Calculated properties

According to HSE, monoclinic Zn3Cd5Hg2Se2Te8 (space group Pm, #6) (remark: doubtful: it includes the strain energy of another functional's geometry) has a mixing energy relative to Cd4HgSeTe4 and Zn4HgSeTe4 in the R3m structure of 10.65 meV/atom.